Computed values

crystal; space group; system; theory; result
Sn3BaS6; P2_1/m; at 300 K; r2SCAN+rVV10; "lattice thermal conductivity 1.3 W/(m K); isotopically pure lattice thermal conductivity 1.3 W/(m K); lattice thermal conductivity in 100 nm grains 0.96 W/(m K); lattice thermal diffusivity 0.81 mm²/s; isochoric heat capacity 1.58 MJ/(m³ K); heat capacity weighted anharmonic linewidth percent of frequency 4.5"
SnAlAgTe4; I-4; at 600 K; r2SCAN+rVV10; "lattice thermal conductivity 1.0 W/(m K); isotopically pure lattice thermal conductivity 1.0 W/(m K); lattice thermal conductivity in 100 nm grains 0.74 W/(m K); lattice thermal diffusivity 0.80 mm²/s; isochoric heat capacity 1.24 MJ/(m³ K); heat capacity weighted anharmonic linewidth percent of frequency 4.5"
YAu2S4O16; C2/m; at 300 K; r2SCAN; "lattice thermal conductivity (a) 1.8 W/(m K); lattice thermal conductivity (b) 2.9 W/(m K); lattice thermal conductivity (c) 1.4 W/(m K)"
ZnInON; Pmc21; at 600 K; r2SCAN; "lattice thermal conductivity (a) 15 W/(m K); lattice thermal conductivity (b) 10 W/(m K); lattice thermal conductivity (c) 11 W/(m K)"
GaY3S6; Cmc2_1; at 300 K; r2SCAN; "lattice thermal conductivity (a) 3.7 W/(m K); lattice thermal conductivity (b) 2.7 W/(m K); lattice thermal conductivity (c) 4.0 W/(m K)"